We ran r2SCAN+U+rVV10 on Ni3Ti5Cl24 in P-31m and found that its modulus of rigidity (G) is 9 GPa and its Young's modulus (Y) is 23 GPa.
We ran r2SCAN+rVV10 on BiCd3Br3 in Pm, No. 6 and found that its modulus of rigidity (G) is 6 GPa and its Young's modulus (Y) is 17 GPa.
When BeAl2SiP4 in I-4, No. 82 is calculated with r²SCAN, the modulus of rigidity (G) is 62 GPa and the Young's modulus (Y) is 152 GPa.
When Ti7CrAl4N4 in P63mc, No. 186 is calculated with r²SCAN, the modulus of rigidity (G) is 130 GPa and the Young's modulus (Y) is 308 GPa.
When Y2CrNiSi4 in Pmmn, No. 59 is calculated with r²SCAN, the modulus of rigidity (G) is 69 GPa and the Young's modulus (Y) is 172 GPa.
When Ni7O8 in P-3m1, No. 164 is calculated with r2SCAN+U, the modulus of rigidity (G) is 79 GPa and the Young's modulus (Y) is 209 GPa.
We ran r²SCAN on Li5VP3 in Imm2, No. 44 and found that its modulus of rigidity (G) is 36 GPa and its Young's modulus (Y) is 87 GPa.
We ran r²SCAN on Ag4CdFe2SnO8 in P1 and found that its modulus of rigidity (G) is 33 GPa and its Young's modulus (Y) is 92 GPa.
When Cu2Ni5O8 in I4/m, No. 87 is calculated with r2SCAN+U, the modulus of rigidity (G) is 82 GPa and the Young's modulus (Y) is 214 GPa.
We ran r²SCAN on UCo2B in Cmcm, No. 63 and found that its modulus of rigidity (G) is 37 GPa and its Young's modulus (Y) is 103 GPa.
When Fe5Co4Ge in R-3m, No. 166 is calculated with r²SCAN, the modulus of rigidity (G) is 113 GPa and the Young's modulus (Y) is 287 GPa.
We ran r²SCAN on rock-salt LaSb in Fm-3m and found that its modulus of rigidity (G) is 33 GPa and its Young's modulus (Y) is 82 GPa.